Computed values

- non-crystalline HfO2 with an areal fluorine density of 6.7 atoms nm⁻², reaction F* + HfCl4 → Cl* + HfFCl3 at a full inhibitor layer of aniline (bound by aniline → aniline*; 3.3 per nm²), surface cell area 1.19 nm², p = 10 Pa: transition-state theory on HSE06-D3(BJ)//r²SCAN+rVV10 (remark: not checked against measurements; from a constrained structure, not a true saddle; one patch of a glass that a learned potential made; the slab has a lower form; the top may be a constrained point on the way into the layer; with estimated vibrations) log10 of the net rate per site in s⁻¹ at 150 °C, ignoring competing reactions 0.4, log10 of the net rate per site in s⁻¹ at 250 °C, ignoring competing reactions 0.1, log10 of the net rate per site in s⁻¹ at 350 °C, ignoring competing reactions 0.0